DFT results

Q: What does r2SCAN+rVV10 give for the reaction GaCl3(g) → GaCl2* + Cl* (dissociative adsorption; GaCl2 goes to the As atom and Cl to the In atom) at two bonded surface atoms (bare In and bare As) on clean InAs(110) surface (1.57 nm² slab cell)?
A: The Ga-As distance at the transition state (a bond that the reaction forms) is 2.34 Å, the Cl-In distance at the transition state (a bond that the reaction forms) is 2.42 Å, the Ga-Cl distance at the transition state (a bond that the reaction breaks) is 3.42 Å and the lower bound on the transition state's imaginary frequency is 56 cm-1.

Task: estimate the r2SCAN+rVV10 result for the etch step (*As)2(*AsH)GaBr → the surface without it + GaBr(g) (GaBr leaving; once the site has reacted with 1 HBr) on bare GaAs(110) slab (periodic slab with a lateral area of 1.35 nm²) (remark: a structure isn't fully relaxed; it's only for a move to another site; the saddle may be that of another motion).
Answer: Ga-As distance at the transition state (a bond that the reaction breaks, shortest of 3) 2.95 Å and Ga-As distance at the transition state (a bond that the reaction breaks, longest of 3) 5.18 Å